First-principles data

tetragonal ordered Si$_{0.5}$Ge$_{0.5}$(0 0 1) slab [P4$_{1}$22], 9.7 Å layer with hydrogen surface passivation; DFT-PBEsol; electron affinity 3.7 eV
MgZn2P2, (11-20) film, about 8 Å thick (on the ordered crystal's own axes); DFT (r2SCAN); electron affinity 3.5 eV
WO$_{2}$F$_{2}$, freestanding sheet; hybrid DFT (HSE06); electron affinity 9.1 eV
rhombohedral NiGaO$_{3}$(1 1 0) slab [R$\bar{3}$], 8.0 Å thick film; hybrid DFT (HSE06); electron affinity 7.2 eV
Sc2CrH6 [Fm-3m], (111) surface, 11.2 Å film; DFT (LDA); electron affinity 2.7 eV
hexagonal CsMgI$_{3}$(10$\bar{1}$0) slab [P6$_{3}$/mmc], 7.0 Å thick film; DFT-PBEsol; electron affinity 1.8 eV
trigonal Rb$_{2}$LiRhBr$_{6}$(10$\bar{1}$0) slab [P$\bar{3}$m1], 6.3 Å thick film; hybrid DFT (HSE06); electron affinity 3.2 eV
monoclinic Pb$_{3}$CdSSe$_{3}$(0 1 0) slab [Cm], 8.4 Å thick film; HLE16; electron affinity 3.6 eV
cubic SrCaSi(1 1 0) slab [F$\bar{4}$3m], 5.2 Å thick film; HSE12s; electron affinity 2.4 eV
tetragonal Na$_{2}$AgPO$_{4}$(1 0 0) slab [I$\bar{4}$2m], 7.2 Å thick film; DFT (r2SCAN); electron affinity 3.9 eV
Ca2BiF [P21/c], (100) surface, 8.8 Å film; DFT (r2SCAN); electron affinity 2.0 eV
CaPb2Te3, (010) film, about 10 Å thick, with Sr for the outermost Ca; hybrid DFT (HSE06); electron affinity 3.1 eV